{"formula": "α-cristobalite SiO₂(101) with a surface NH₂ density of 4.9 nm⁻²", "case": "band of the antisymmetric Si-C stretch of CH3 bonded to Si (mixed with the rock of CH3 bonded to Si; symmetric Si-N stretch of NH bonded to two Si; the higher in wavenumber of 2 such; one mode per cell) at the reacting site after the step N-H* + SiMe3(NMe2) → N-SiMe3* + HNMe2, A_cell = 1.6 nm²", "xc": "PBEsol", "remark": "not checked against measurements; one of several forms of this termination; the product may have lower forms", "IR intensity per cell from the dynamic dipole normal to the surface [km/mol]": 0.1}
{"formula": "He + Hg system (two neutral atoms in free space)", "case": "most stable electronic state found", "xc": "scalar-relativistic r2SCAN", "highest occupied orbital eigenvalue ε_H at 1.4 Å [eV]": -5.08, "highest occupied orbital eigenvalue ε_H at 1.5 Å [eV]": -5.40, "highest occupied orbital eigenvalue ε_H at 1.6 Å [eV]": -5.68, "highest occupied orbital eigenvalue ε_H at 1.8 Å [eV]": -6.13, "highest occupied orbital eigenvalue ε_H at 2 Å [eV]": -6.43, "highest occupied orbital eigenvalue ε_H at 2.2 Å [eV]": -6.64}
{"formula": "silicon (100) surface in the 2×1 reconstruction with one fluorine atom at each end of every dimer", "case": "etch step (*Si)2(*SiF)SiF + CF2(g) → (*Si)2SiF-CF2-*SiF (CF2 inserting into the Si-Si dimer bond), 1.18 nm² slab model", "xc": "r2SCAN+rVV10", "Si-C distance at the transition state (a bond that the reaction forms, shorter of two) [Å]": 2.53, "Si-C distance at the transition state (a bond that the reaction forms, longer of two) [Å]": 3.03, "scissile Si–Si bond length in the transition-state geometry [Å]": 2.46}
{"formula": "cubic intermetallic PtAl₂", "sg": "Fm3̄m, no. 225", "case": "cleavage on the (110) plane, cubic fluorite lattice, fracture between atomic layers initially separated by 2.09 Å, both terminating layers containing platinum and aluminum", "xc": "r2SCAN", "normal traction T_n at rigid opening δ = 1.4 Å [GPa]": 11.7, "normal traction T_n at rigid opening δ = 1.9 Å [GPa]": 6.29, "normal traction T_n at rigid opening δ = 2.6 Å [GPa]": 1.95, "normal traction T_n at rigid opening δ = 3.6 Å [GPa]": 0.50}
{"formula": "InGaZnO₄ (amorphous)", "case": "O atom (bonded to 1 In, 1 Ga and 1 Zn; to 1 In, 2 Ga and 1 Zn without the defect; 2.74 Å from the defect) at an O vacancy (charge +2; the missing O was bonded to 2 Ga and 1 Zn; nearest metals Zn at 1.9 Å, Ga at 2.1 Å, Ga at 2.7 Å, In at 3.6 Å and Ga at 3.8 Å)", "xc": "r2SCAN", "remark": "not checked against measurements; a learned potential made the glass; includes a lasting rearrangement of the glass; without the cell's charged background, about 0.2 eV higher per unit of positive charge; with the core hole its sign may differ", "O 1s XPS binding energy shift (initial-state approximation) referenced to the mean of all O sites in the defect-free film [eV]": -0.26, "initial-state contribution to the O 1s binding energy shift, referenced to the same atom with no defect present [eV]": -0.59}
{"formula": "Ta(CH₃)₃Cl₂_ad on N-term. ε-TaN(101̄1)", "xc": "optB88-vdW//rev-vdW-DF2", "remark": "the same calculation in rev-vdW-DF2 missed its lab check; some starts fell apart, so it may be short-lived", "adsorption energy E_ads (negative = bound) [eV]": -3.51, "formation energy (reference phases: Ta(s), CH₄(g), HCl(g), H₂(g)) [eV]": -2.91}
{"formula": "a-InGaZnO (In:Ga:Zn = 2:1:2)", "case": "O atom (bonded to 2 In and 2 Zn at 2.07 to 2.10 Å), defect-free, melt-quenched sample 2", "xc": "HSE06 on r2SCAN geometries", "remark": "such values missed their lab check; a learned potential made the glass", "NQCC C_Q for ¹⁷O [MHz]": -2.15}
{"formula": "amorphous Al₂O₃ with 7.2 OH per 100 Å² of surface", "case": "tetrakis(dimethylamido)molybdenum adsorbed on a full inhibitor layer of aniline (bound by aniline + OH* → C6H6N* + H2O; 4.5 per nm²), at a gas pressure of 10 Pa, in a 1.11 nm² simulation cell", "xc": "transition-state theory on optB88-vdW//r2SCAN+rVV10", "remark": "not checked against measurements; one patch of a glass that a learned potential made; the slab has a lower form; with estimated vibrations", "log10 θ_mol,eq (fractional, non-reactive) at 250 °C": -7.2}
{"formula": "hydroxylated MgO(111) with 13.1 bridging OH per nm²", "case": "reaction O-H* + SiMe3(NMe2) → O-SiMe3* + HNMe2 (first ligand exchange), lateral cell area of 0.91 nm²", "xc": "HSE06-D3(BJ)//r2SCAN+rVV10", "remark": "not checked against measurements", "binding energy before reaction (negative if bound) [eV]": -0.76}
{"formula": "tetragonal PbTiO₃(001) film (space group P4mm) between two short-circuited RuO₂-terminated SrRuO₃(001) electrodes", "case": "25 cation planes thick, ending in PbO, cubic perovskite SrRuO3 strained to fit the film, abrupt single-domain model, planes counted from the interface that the polarization points away from", "xc": "r2SCAN+rVV10", "remark": "not checked against measurements", "Bader charge averaged over the cations in cation plane 1 [e]": 1.46, "Bader charge averaged over the cations in cation plane 2 [e]": 2.30, "Bader charge averaged over the cations in cation plane 3 [e]": 1.43, "Bader charge averaged over the cations in cation plane 4 [e]": 2.30, "Bader charge averaged over the cations in cation plane 5 [e]": 1.43, "Bader charge averaged over the cations in cation plane 6 [e]": 2.30}
{"formula": "metathesis reaction RuF₅ + AlH(CH₃)₂ → RuHF₄ + Al(CH₃)₂F in the gas phase", "xc": "PBE0-D3(BJ)//ωB97X-D3(BJ)", "remark": "not checked against measurements", "reaction enthalpy ΔH_r (298 K) [kJ/mol]": -277.0}
{"formula": "gas-phase dissociative ionization e⁻ + TiCl3(OPh) → TiCl3 + OPh⁺ + 2 e⁻", "xc": "ωB97M-V//ωB97X-D3(BJ)", "remark": "not checked against measurements", "thermodynamic threshold (T = 0 K) [eV]": 11.60}